Calculated properties

HSE06 predicts that Ra₂FeWO₆ (space group I4/mmm, #139) has a calculated band gap of 2.37 eV.
HSE06 gives La2NHTe (space group I-4m2) a calculated band gap of 1.47 eV.
r2SCAN gives BaCd(SeO₄)₂ (space group R3̄, #148) a calculated band gap of 3.90 eV.
HSE06 gives CaIn₂Sn (space group P4/mmm, #123) a calculated band gap of 0.00 eV.